Computed values

rutile (TiO2), Ag substituting for Ti (Ag_Ti) by DD-RSH-CAM → photoluminescence linewidth at 300 K for recombination of a valence-band hole with the defect in charge state -3 0.62 eV
quartz-type BAsO4 (P3_121, trigonal), As self-interstitial (As_i) by r2SCAN with HSE06 band edges (remark: further charges may be stable) → photoluminescence linewidth at 300 K for recombination of a valence-band hole with the defect in charge state -1 0.68 eV
ordered Ge0.75Si0.25O2 (P3_221, trigonal), Al substituting for Si (Al_Si) by r2SCAN with HSE06 band edges (remark: further charges may be stable) → emission FWHM at 300 K for electron capture in charge state 0 0.73 eV
ordered Mg0.5Zn0.5O (P3m1, trigonal), Mg vacancy (V_Mg) by r2SCAN with HSE06 band edges → emission FWHM at 300 K for electron capture in charge state -1 0.55 eV
Ba6SnNb4O18 (R-3m), Sn on Ba's site, site 6c at 0 0 0.09 by r2SCAN with HSE06 band edges (remark: further charges may be stable) → emission FWHM at 300 K for electron capture in charge state +2 0.74 eV
BeO (P4_2/mnm, tetragonal), Be vacancy (V_Be) by r2SCAN with HSE06 band edges → emission FWHM at 300 K for electron capture in charge state -1 0.95 eV
6H-ZnS (P6_3mc, hexagonal), Cu substituting for Zn (Cu_Zn), site 2b at 1/3 2/3 0.83 by r2SCAN with HSE06 band edges (remark: further charges may be stable) → emission FWHM at 300 K for electron capture in charge state 0 0.27 eV
zinc-blende AlAs (F-43m, cubic), As vacancy (V_As) by HSE06 hybrid DFT → photoluminescence linewidth at 300 K for recombination of a valence-band hole with the defect in charge state 0 0.36 eV
Aurivillius-phase SrBi2Ta2O9 (Cmc2_1, orthorhombic), Sn substituting for Bi (Sn_Bi) by r2SCAN with HSE06 band edges → photoluminescence linewidth at 300 K for recombination of a valence-band hole with the defect in charge state -1 0.64 eV
alpha-Si3N4, Al substituting for Si (Al_Si), site 6c at 0.09 0.83 0.29 by r2SCAN with HSE06 band edges (remark: further charges may be stable) → emission FWHM at 300 K for electron capture in charge state 0 0.64 eV
kesterite-type Cu2ZnSnS4, Sb substituting for Sn (Sb_Sn) by r2SCAN with HSE06 band edges → photoluminescence linewidth at 300 K for recombination of a valence-band hole with the defect in charge state 0 0.21 eV
P2S7 (P2_1/c, monoclinic), F substituting for S (F_S), site 4e at 0.45 0.1 0.62 by r2SCAN+rVV10 with HSE06 band edges → photoluminescence linewidth at 300 K for recombination of a valence-band hole with the defect in charge state -1 0.46 eV
ZnBe2Se3 (Cc, monoclinic), antisite Se on the Zn sublattice (Se_Zn) by r2SCAN with HSE06 band edges → photoluminescence linewidth at 300 K for recombination of a valence-band hole with the defect in charge state -1 0.56 eV
monoclinic ZrO2 (P2_1/c, monoclinic), O vacancy (V_O), site 4e at 0.43 0.17 0.66 by r2SCAN with HSE06 band edges (remark: further charges may be stable) → photoluminescence linewidth at 300 K for recombination of a valence-band hole with the defect in charge state +1 0.62 eV
GaPoBr (P2_1/c, monoclinic), Si substituting for Ga (Si_Ga) by r2SCAN+rVV10 with HSE06 band edges → photoluminescence linewidth at 300 K for recombination of a valence-band hole with the defect in charge state 0 0.38 eV
ordered Cd0.75Zn0.25Te (P-43m, cubic), vanadium substituting for Zn by r2SCAN+rVV10 with HSE06 band edges → emission FWHM at 300 K for electron capture in charge state +1 0.27 eV
Ba3(AsO4)2 (R-3m, rhombohedral), Si substituting for As (Si_As) by r2SCAN with HSE06 band edges (remark: further charges may be stable) → emission FWHM at 300 K for electron capture in charge state 0 0.65 eV
InSiS3 (C2/m, monoclinic), F substituting for S (F_S), site 4i at 0.31 0 0.11 by r2SCAN+rVV10 with HSE06 band edges → photoluminescence linewidth at 300 K for recombination of a valence-band hole with the defect in charge state 0 0.41 eV
bixbyite Sc2O3, Mg interstitial (Mg_i) by DD-RSH-CAM (remark: further charges may be stable) → photoluminescence linewidth at 300 K for recombination of a valence-band hole with the defect in charge state +1 0.69 eV
Al2GeSe (I-42d, tetragonal), vanadium substituting for Al by r2SCAN with HSE06 band edges → photoluminescence linewidth at 300 K for recombination of a valence-band hole with the defect in charge state -1 0.32 eV
Be2PN3 (Cmc2_1, orthorhombic), Be vacancy (V_Be) by r2SCAN with HSE06 band edges → emission FWHM at 300 K for electron capture in charge state -1 0.73 eV
chromatite (CaCrO4), F substituting for O (F_O) by r2SCAN with HSE06 band edges → photoluminescence linewidth at 300 K for recombination of a valence-band hole with the defect in charge state 0 0.65 eV
double perovskite Ca3WO6, Li substituting for Ca (Li_Ca), site 2a at 0 0 0 by r2SCAN with HSE06 band edges (remark: further charges may be stable) → emission FWHM at 300 K for electron capture in charge state 0 0.72 eV
Ba2Nb2O7 (Cmc21), O vacancy, site 4a at 0 0.3 0.21 by r2SCAN with HSE06 band edges (remark: further charges may be stable) → photoluminescence linewidth at 300 K for recombination of a valence-band hole with the defect in charge state +1 0.61 eV